First-principles data

LiTlS [#129], H interstitial by HSE → E(+1/0) - E_VBM 1.51 eV, E_CBM - E(+1/0) 0.00 eV